First-principles data

clean (110) surface of tungsten, (diethylamino)trimethylsilane adsorbed, supercell area 1.13 nm², p_gas = 10 Pa | transition-state theory on rev-vdW-DF2//r2SCAN+rVV10 (remark: this method missed its lab check on desorption) | log10 θeq of the intact molecule at 250 °C, neglecting reactions -6.2
non-crystalline Si₃N₄ with 4.3 surface NH₂ and 4.3 surface NH per square nanometer, HfI4 adsorbed on a full inhibitor layer of acetic acid (bound by AcOH + NH2* → C2H3O2* + NH3; 4.3 per nm²), less one molecule per cell,, supercell area 1.16 nm², p_gas = 10 Pa | transition-state theory on rev-vdW-DF2//r2SCAN+rVV10 (remark: not checked against measurements; one patch of a glass that a learned potential made; the slab has a lower form; with estimated vibrations) | log10 θeq of the intact molecule at 250 °C, neglecting reactions -0.6